First-principles data

VAu₂ in Cmcm, under biaxial strain of +3.6% in the (010) plane, other dimensions fixed
functional: DFT (r2SCAN)
DOS within ~0.4 eV of E_F: 0.535 states/eV per atom

Pt₄Au₂Se₃S₃ in P3m1
functional: DFT (r2SCAN)
DOS within ~0.4 eV of E_F: 0.279 states/eV per atom

Ag₂As₂SeS in Pc
functional: r2SCAN+D3(BJ)
DOS within ~0.4 eV of E_F: 0.413 states/eV per atom

Ge₁₀SiC in Cm, at 2 gigapascals
functional: DFT (PBEsol)
DOS within ~0.4 eV of E_F: 0.113 states/eV per atom

Pd₄CoCu₃O₈ in R3̄m
functional: BEEF-vdW
DOS within ~0.4 eV of E_F: 0.681 states/eV per atom
spin polarisation near the Fermi level: -6.52 %
maximum local spin moment: 0.337 Bohr magnetons

Cu₂ZnGaTe₄ in Fmm2
functional: DFT (PBEsol)
DOS within ~0.4 eV of E_F: 0.411 states/eV per atom

Sr₂Mg₂ZnAu₃In₄ in Cm
functional: MS-B86bl
DOS within ~0.4 eV of E_F: 0.362 states/eV per atom

TiNiAl4 in I212121
functional: HSE12
DOS within ~0.4 eV of E_F: 0.324 states/eV per atom

Ti₃TaNb₂GeSi₂ in Amm2
functional: revTPSS
DOS within ~0.4 eV of E_F: 0.771 states/eV per atom

BaPb₃ in R3̄m
functional: DFT (PBEsol)
DOS within ~0.4 eV of E_F: 0.512 states/eV per atom

Hf3CdHg2Ga6 in C2/m
functional: BLYP
DOS within ~0.4 eV of E_F: 0.335 states/eV per atom

Ti₆O in P3̄1c, (0001) biaxial strain, ε = +2%
functional: DFT (r2SCAN)
DOS within ~0.4 eV of E_F: 0.783 states/eV per atom
strain energy per atom: 10.53 meV atom⁻¹
avg. in-plane stress (+ = tension): 5.469 GPa

HfZr₃Co₄Pt₄In₄ in P4̄3m
functional: PBEsol+SOC
DOS within ~0.4 eV of E_F: 0.680 states/eV per atom
maximum local spin moment: 1.239 Bohr magnetons
max. abs. orbital moment on a single atom: 0.065 Bohr magnetons

Sn2Re2Se5Te3 in P3m1, at 4 GPa
functional: rev-vdW-DF2
remark: doubtful: the average over energy may be far from the value at the Fermi level itself, and can even change the other way
DOS within ~0.4 eV of E_F: 0.616 states/eV per atom

InGa₃Al₄N₂As₆ in Cm, lattice fixed to that of InGa₃Al₄N₂P₆
functional: optB88-vdW
DOS within ~0.4 eV of E_F: 0.075 states/eV per atom

V2MoO8 in C2/m
functional: DFT (PBEsol)
DOS within ~0.4 eV of E_F: 0.163 states/eV per atom

MgLa₂Co₂ in Cmmm, spin polarisation off
functional: SCAN+rVV10
DOS within ~0.4 eV of E_F: 1.110 states/eV per atom

Sr2CaCoS6 in P21/c, no spin
functional: DFT (r2SCAN)
DOS within ~0.4 eV of E_F: 0.639 states/eV per atom

Mn₃Co₂Pt₃Ni₄ in P2/m
functional: DFT (PBEsol)
DOS within ~0.4 eV of E_F: 1.263 states/eV per atom
spin polarisation near the Fermi level: 7.56 %
maximum local spin moment: 3.227 Bohr magnetons

HfMn2Ni9 in I4/mmm, I4/mmm order with 67% unlike pairs
functional: r2SCAN+rVV10
DOS within ~0.4 eV of E_F: 0.581 states/eV per atom
spin polarisation near the Fermi level: -26.53 %
maximum local spin moment: 3.719 Bohr magnetons

TaHf₇N₄ in P3m1, lattice fixed to that of TaNb₇N₄
functional: hybrid DFT (HSE06)
DOS within ~0.4 eV of E_F: 0.439 states/eV per atom

Ag₂CdSnS₂Se₂ in Ama2
functional: TASK
DOS within ~0.4 eV of E_F: 0.238 states/eV per atom

AuIn2 in Pnma, +0.8% biaxial strain in the (100) plane
functional: AM05
DOS within ~0.4 eV of E_F: 0.393 states/eV per atom

CuPd₃Au₂Sn₈ in Pm
functional: hybrid DFT (HSE06)
DOS within ~0.4 eV of E_F: 0.305 states/eV per atom

ZrTaV4 in Cm
functional: hybrid DFT (HSE06)
DOS within ~0.4 eV of E_F: 0.959 states/eV per atom

Ca₄Ir₄Si₃Ge in R3
functional: DFT-LDA
DOS within ~0.4 eV of E_F: 0.560 states/eV per atom

Mn₂Ag₂AsS₆ in C2/m, ↑↓↑↓ spin stacking of (100) planes
functional: DFT (r2SCAN)
DOS within ~0.4 eV of E_F: 0.454 states/eV per atom
maximum local spin moment: 3.068 Bohr magnetons

Pd₉Ni₂Te in P4/mmm
functional: SOGGA11
DOS within ~0.4 eV of E_F: 1.375 states/eV per atom
spin polarisation near the Fermi level: -29.27 %
maximum local spin moment: 0.740 Bohr magnetons

lithium ruthenate (Li₂RuO₃) in C2/m
functional: SOGGA11
DOS within ~0.4 eV of E_F: 0.479 states/eV per atom

TiW₂ in P6₃/mmc
functional: vdW-DF-C09
DOS within ~0.4 eV of E_F: 0.601 states/eV per atom

Y4SnPTe2 in P2/m, P2/m order with 46% unlike pairs
functional: r2SCAN+SOC
DOS within ~0.4 eV of E_F: 0.302 states/eV per atom

Mo2Ta2S5Se3 in P3m1, at 3 GPa
functional: r2SCAN+D3(BJ)
DOS within ~0.4 eV of E_F: 0.442 states/eV per atom